{"compound": "Nb2B", "space_group": "#140", "method": "DFT-r2SCAN", "plasma frequency [eV]": 4.48, "rms Fermi velocity [×10⁵ m/s]": 4.38, "resistivity times mean free path [×10⁻¹⁶ Ω m²]": 11.6, "lowest plasma frequency [eV]": 4.04, "highest plasma frequency [eV]": 5.25, "resistivity times mean free path along best axis [×10⁻¹⁶ Ω m²]": 8.02}
{"compound": "K2FePu3O12", "space_group": "#12", "method": "r²SCAN shifted to the HSE06 gap", "computed onset above band gap [eV]": 0.01, "onset of direct absorption at 10 per μm [eV]": 2.27, "direct absorption at 589 nm [per μm]": 3.2, "efficiency of an ideal solar cell 0.5 μm thick by direct absorption [%]": 21.0}
{"compound": "Tl3Er2ScTe6", "space_group": "#12", "method": "r²SCAN+rVV10", "remark": "4f levels left out", "energy above hull [meV/atom]": 3, "density [g/cm³]": 7.45, "formation energy with spin-orbit coupling [eV/atom]": -1.131}
{"compound": "Ce3Th2PaN6", "space_group": "#12", "method": "DFT-HSE06", "sizes of the largest moments within atomic spheres (Ce) [μB]": 0.92}
{"compound": "SrGeTeO6", "space_group": "P-31c", "method": "DFT-r2SCAN", "quadrupole coupling size (Ge) [MHz]": 5.51, "highest NQR line (Ge) [MHz]": 0.918, "field gradient Vzz (Te) [×10²¹ V/m²]": 2.91, "field gradient's asymmetry (Te)": 0.00, "field gradient Vzz (O) [×10²¹ V/m²]": 10.1, "field gradient's asymmetry (O)": 0.85}
{"compound": "Ni6OF11", "space_group": "#8", "method": "r²SCAN+U", "energy above hull [meV/atom]": 34, "density [g/cm³]": 4.81}
{"compound": "ScAg3Au", "space_group": "#8", "method": "DFT-r2SCAN", "volume [Å³ per atom]": 18}
{"compound": "yttrium sesquiselenide", "space_group": "#15", "method": "r²SCAN+rVV10", "energy above hull [meV/atom]": 24, "cohesive energy [eV/atom]": 5.53, "density [g/cm³]": 4.84, "measured": "Y2Se3 (Fddd): density = 5.13 g/cm³"}
{"compound": "CaNi4Zn", "space_group": "F-43m", "method": "DFT-r2SCAN", "permittivity at 633 nm (ε1)": -11, "permittivity at 633 nm (ε2)": 20}
{"compound": "Na3HPo", "space_group": "#221", "method": "r²SCAN shifted to the HSE06 gap", "refractive index at long wavelengths": 2.24, "electronic permittivity": 5.03, "refractive index at 589 nm": 2.45, "Abbe number": 7.3, "onset of direct absorption at 1 per μm [eV]": 2.96, "computed onset above band gap [eV]": 0.23}
{"compound": "WMoS4", "space_group": "Amm2", "method": "r²SCAN+rVV10", "electrons per atom (filled shells, W 5d)": 4.9, "electrons per atom (filled shells, Mo 4d)": 5.2, "band centre from the valence band top (filled shells, Mo 4d) [eV]": -3.67, "electrons per atom (filled shells, S 3p)": 4.3, "band centre from the valence band top (filled shells, S 3p) [eV]": -4.04}
{"compound": "Na2Ni3Se4", "space_group": "#69", "method": "DFT-r2SCAN", "volume [Å³ per atom]": 20}
{"compound": "RaPb2(CO3)2F2", "space_group": "R-3m", "method": "DFT-HSE06", "computed least direct gap [eV]": 5.42, "computed band gap with spin-orbit coupling [eV]": 5.00, "computed least direct gap with spin-orbit coupling [eV]": 5.03}
{"compound": "NbWMo2", "space_group": "P4/mmm", "method": "DFT-r2SCAN", "bulk modulus [GPa]": 261}
{"compound": "AgScTe2O8", "space_group": "#65", "method": "DFT-r2SCAN", "plasma frequency [eV]": 0.35, "rms Fermi velocity [×10⁵ m/s]": 1.46, "resistivity times mean free path [×10⁻¹⁶ Ω m²]": 765, "lowest plasma frequency [eV]": 0.25, "highest plasma frequency [eV]": 0.40, "resistivity times mean free path along best axis [×10⁻¹⁶ Ω m²]": 566}
{"compound": "CuCd2InS4", "space_group": "#121", "method": "DFT-r2SCAN", "gap slope with pressure [meV/GPa]": 49.1, "computed gap slope with log volume [eV]": -3.25, "computed least direct gap slope with log volume [eV]": -3.25, "hydrostatic bulk modulus [GPa]": 66.2}
{"compound": "ScHfCo2", "space_group": "#123", "method": "DFT-r2SCAN", "bulk modulus [GPa]": 128}
{"compound": "Ca3Ag3In", "space_group": "#12", "method": "DFT-r2SCAN", "computed band gap [eV]": 0.0}
{"compound": "La2GaBi4", "space_group": "#115", "method": "r²SCAN+rVV10", "plasma frequency [eV]": 4.27, "rms Fermi velocity [×10⁵ m/s]": 9.11, "resistivity times mean free path [×10⁻¹⁶ Ω m²]": 28.1, "lowest plasma frequency [eV]": 1.07, "highest plasma frequency [eV]": 5.18, "resistivity times mean free path along best axis [×10⁻¹⁶ Ω m²]": 19.5}
{"compound": "K3FeO3", "space_group": "#12", "method": "r²SCAN + spin-orbit coupling", "magnetic anisotropy constant [MJ/m³]": 0.029, "magnetic anisotropy energy [meV per magnetic atom]": 0.023}
{"compound": "spinel Cu2GeO4", "method": "DFT-r2SCAN", "quadrupole coupling size (Ge) [MHz]": 2.50, "highest NQR line (Ge) [MHz]": 0.417, "field gradient Vzz (O) [×10²¹ V/m²]": 10.5, "field gradient's asymmetry (O)": 0.68, "quadrupole coupling size (O) [MHz]": 6.50, "highest NQR line (O) [MHz]": 1.81}
{"compound": "MgVO(AsO4)", "space_group": "#19", "method": "DFT-r2SCAN", "shear modulus [GPa]": 35.5, "Young's modulus [GPa]": 89.8, "Poisson ratio": 0.27, "density [g/cm³]": 3.77, "hydrostatic bulk modulus [GPa]": 61.3, "universal anisotropy index": 0.78}
{"compound": "RaCaCl4", "space_group": "#13", "method": "r²SCAN+rVV10", "hole mass (normal to the ab plane) [m_e]": 3.1, "hole mass (along a) [m_e]": 6.8}
{"compound": "La2Pd2Pt4Si", "space_group": "#139", "method": "DFT-r2SCAN", "width of hyperbolic range [eV]": 0.00, "mean interband ε2 from 800 to 2500 nm": 37}